Calculations on Ca3MgRh4N4 in I4/mmm with HSE06 yield a bulk modulus B of 116 GPa.
Calculations on monoclinic GaAlP2 in P2_1/m with r²SCAN yield a mean atomic volume of 21 Å³ per atom.
With r2SCAN+D3(BJ)-ATM, we obtain for trigonal Cs3NaMoWO8 in P3m1 a computed band gap of 5.1 eV.
With SevenNet-0 (machine-learned potential), we obtain for rhombohedral NaBiTi2O6 in R3 a min. optical phonon freq. at Γ (imag. as negative) of 102.7 1/cm.
With GW (G₀W₀@r2SCAN), we obtain for cubic Cs2RbInF6 in Fm-3m a computed band gap of 9.2 eV.
With MACE-MPA-0 (machine-learned potential), we obtain for In2ZnSiN4 in Pm (remark: without LO-TO splitting) a highest phonon wavenumber at q = 0 (without LO–TO splitting) of 748 1/cm.
Calculations on rhombohedral LiLaSe2 in R-3m with SevenNet-l3i5 (machine-learned potential) yield a bulk modulus B of 34 GPa.
With PBEsol, we obtain for tetragonal CsRbCaCl4 in I4mm ((001) biaxial strain, ε = -2.4%) an energy relative to the unstrained structure of 6.098 meV/atom and an average in-plane stress (tensile positive) of -1.290 GPa.
With PBEsol, we obtain for cubic BaSrZnTeO6 in F-43m a bulk modulus B of 136 GPa.
With HSE06, we obtain for L10 VIr in P4/mmm (+1% (100) biaxial strain, out-of-plane dimension fixed) a computed band gap of 0.0 eV.
Calculations on SnPbCd2SeTe3 in Pm with r²SCAN yield a Pb–neighbour distance averaged over the 3 closest atoms of 3.104 Å and a Sn–neighbour distance averaged over the 3 closest atoms of 2.968 Å.
Calculations on tetragonal Hf2PdPt3 in P4mm with MS-B86bl (remark: doubtful: it includes the strain energy of another functional's geometry) yield a formation energy from the elements of -1.0 eV atom⁻¹.
Calculations on cubic Cs2RuBr6 in Fm-3m with OFR2 yield a magnetic moment of 0.2 μB per atom.
Calculations on tetragonal BaNa2La in P4/mmm with PBEsol yield an intraband plasma frequency ωp (isotropic average) of 3.081 eV, a Drude plasma frequency for light polarized in the basal plane of 3.491 eV, an ωp ∥ c of 2.028 eV, a ⟨ρλ⟩ (orientational average) of 17.94 10⁻¹⁶ Ω m², an ab-plane ρ × λ of 14.35 10⁻¹⁶ Ω m² and a ρλ figure of merit for c-axis transport of 35.92 10⁻¹⁶ Ω m².
Calculations on monoclinic Li2GaScO4 in P2/m with RPA@r2SCAN yield a formation energy from the elements of -2.7 eV atom⁻¹.
Calculations on hexagonal ZnTi in P-6m2 with HSE06 yield a N(E) within ~0.2 eV of EF of 0.571 states/eV per atom.
With r²SCAN, we obtain for orthorhombic TiNbCu4Al2 in Pmm2 a room-temperature resistivity of 43 μΩ·cm.
With rev-vdW-DF2, we obtain for orthorhombic W2NbC2Si in Amm2 a N(E) within ~0.2 eV of EF of 0.426 states/eV per atom.
Calculations on trigonal In2Ga2As3Sb in P3m1 (+1.6% axial strain in the [1-100] direction) with r²SCAN yield a mean transverse strain ε_trans of -0.396 %.
Calculations on Ag2CdZrTe4 in I-42m with r²SCAN (remark: doubtful) yield a me* of 0.50 m_e.
With PBEsol, we obtain for monoclinic In4Al2NSbAs4 in Pm (+1% axial strain in the [100] direction) a min. optical phonon freq. at Γ (imag. as negative) of 33.21 1/cm.
With PBEsol, we obtain for tetragonal CsPbBr3 in I4/mcm (+1.6% (110) biaxial strain, out-of-plane dimension fixed) an energy relative to the unstrained structure of 3.362 meV/atom and an average in-plane stress (tensile positive) of 0.823 GPa.
With PBEsol, we obtain for Ca2Au3Si in Pmm2 a N(E) within ~0.2 eV of EF of 0.378 states/eV per atom, a G_VRH of 29.58 GPa, an E_VRH of 77.74 GPa, an intraband plasma frequency ωp (isotropic average) of 5.107 eV, a ⟨ρλ⟩ (orientational average) of 14.57 10⁻¹⁶ Ω m² and a ν_VRH of 0.314.
With PBEsol, we obtain for rhombohedral PbB2SnO6 in R-3 (+3% axial strain in the [0001] direction) (remark: without LO-TO splitting) a highest phonon wavenumber at q = 0 (without LO–TO splitting) of 1215 1/cm.